First-principles data

## CaMg30O32Zn (P4/mmm)
r²SCAN results
nearest-neighbour bond length d(Mg–O): 2.01 Å
nearest-neighbour bond length d(Zn–O): 2.12 Å
nearest-neighbour bond length d(Ca–O): 2.22 Å

## PbSr4Te5 (I4/mmm)
r²SCAN+rVV10 results
nearest-neighbour bond length d(Pb–Te): 3.29 Å
nearest-neighbour bond length d(Sr–Te): 3.30 Å

## AgI4LaO12 (Cc)
r²SCAN+rVV10 results
nearest-neighbour bond length d(I–O): 1.80 Å
nearest-neighbour bond length d(Ag–O): 2.34 Å
nearest-neighbour bond length d(La–O): 2.39 Å

## Mo8O23 (P2/c)
r²SCAN+U results
nearest-neighbour bond length d(Mo–O): 1.70 Å

## CNaO5U (Pmn21)
r²SCAN+U results
nearest-neighbour bond length d(C–O): 1.27 Å
nearest-neighbour bond length d(U–O): 1.84 Å
nearest-neighbour bond length d(Na–O): 2.37 Å

## GeLa4NSn (Cmcm)
r²SCAN results
nearest-neighbour bond length d(La–N): 2.44 Å
nearest-neighbour bond length d(La–Ge): 3.07 Å
nearest-neighbour bond length d(La–Sn): 3.30 Å

## Ge2In3Mg3Ni (P-62m)
r²SCAN results
nearest-neighbour bond length d(Ni–In): 2.67 Å
nearest-neighbour bond length d(In–Ge): 2.75 Å
nearest-neighbour bond length d(Mg–Ni): 2.78 Å

## SbO2H5F6 (P-1)
r²SCAN+rVV10 results
nearest-neighbour bond length d(O–H): 0.98 Å
nearest-neighbour bond length d(H–F): 1.71 Å
nearest-neighbour bond length d(Sb–F): 1.88 Å

## VFe9Al2 (P4/mmm)
r²SCAN results
nearest-neighbour bond length d(Fe–Al): 2.52 Å
Fe–Fe nearest-neighbor distance: 2.52 Å
nearest-neighbour bond length d(V–Fe): 2.52 Å

## La5Ni6Al11 (Cmmm)
r²SCAN results
nearest-neighbour bond length d(Ni–Al): 2.45 Å
nearest-neighbour bond length d(La–Ni): 2.77 Å
nearest-neighbour bond length d(La–Al): 3.10 Å

## lanthanum tetraphosphate (La2P4O13) (C2/c)
r²SCAN results
nearest-neighbour bond length d(P–O): 1.48 Å
nearest-neighbour bond length d(La–O): 2.35 Å

## Al3CrTi4 (P4/mmm)
r²SCAN results
nearest-neighbour bond length d(Ti–Cr): 2.58 Å
nearest-neighbour bond length d(Ti–Al): 2.78 Å

## Ca3In2Sn3 (Cmcm)
r²SCAN results
nearest-neighbour bond length d(In–Sn): 2.95 Å
nearest-neighbour bond length d(Ca–Sn): 3.27 Å

## Rb3LiPu2Se6 (C2/m)
r²SCAN+rVV10 results
nearest-neighbour bond length d(Pu–Se): 2.83 Å
nearest-neighbour bond length d(Li–Se): 2.90 Å
nearest-neighbour bond length d(Rb–Se): 3.40 Å

## Ga2MnY (Cmcm)
r²SCAN results
Ga–Ga nearest-neighbor distance: 2.51 Å
nearest-neighbour bond length d(Mn–Ga): 2.66 Å
nearest-neighbour bond length d(Y–Ga): 2.99 Å

## LaYAuSi3 (Fmmm)
r²SCAN results
Si–Si nearest-neighbor distance: 2.31 Å
nearest-neighbour bond length d(Au–Si): 2.41 Å
nearest-neighbour bond length d(Y–Si): 3.13 Å
nearest-neighbour bond length d(La–Si): 3.23 Å

## Ca2GaIn8 (P4/mmm)
r²SCAN results
nearest-neighbour bond length d(In–Ga): 2.89 Å
In–In nearest-neighbor distance: 3.19 Å
nearest-neighbour bond length d(Ca–In): 3.29 Å

## A15 BiNb3
r²SCAN results
Nb–Nb nearest-neighbor distance: 2.68 Å
nearest-neighbour bond length d(Nb–Bi): 2.99 Å

## Au4CuGe (C2/m)
r²SCAN results
nearest-neighbour bond length d(Cu–Au): 2.67 Å
nearest-neighbour bond length d(Au–Ge): 2.70 Å

## Cl5CsHgZn (C2/c)
r²SCAN+rVV10 results
nearest-neighbour bond length d(Zn–Cl): 2.27 Å
nearest-neighbour bond length d(Hg–Cl): 2.48 Å
nearest-neighbour bond length d(Cs–Cl): 3.34 Å

## D023 ZrAl3 (I4/mmm)
r²SCAN results
Al–Al nearest-neighbor distance: 2.83 Å
nearest-neighbour bond length d(Zr–Al): 2.83 Å

## CrNi9Zn2 (P4/mmm)
r²SCAN results
nearest-neighbour bond length d(Cr–Ni): 2.48 Å
Ni–Ni nearest-neighbor distance: 2.48 Å
nearest-neighbour bond length d(Ni–Zn): 2.49 Å

## Ba3Ga4In7 (C2/m)
r²SCAN results
nearest-neighbour bond length d(In–Ga): 2.82 Å
nearest-neighbour bond length d(Ba–Ga): 3.42 Å

## Cs2F7I (C2/c)
r²SCAN results
nearest-neighbour bond length d(I–F): 2.01 Å
nearest-neighbour bond length d(Cs–F): 2.97 Å